DFT results

r2SCAN+U and HSE06 predicts that In2CoGeO6 (R3) has a static dielectric constant of 13.

r2SCAN+U and HSE06 gives Mg3Ni3PdO8 (R-3m) a static dielectric constant of 9.